We ran DFT-r2SCAN on Cs2H2SSe [P-1, no. 2] and found that its volume is 32.8 Å³/atom. When Al6N5As [R3, no. 146] (biaxially strained by -0.5% in the (0001) plane) is calculated with DFT-PBEsol, the volume is 11.9 Å³/atom.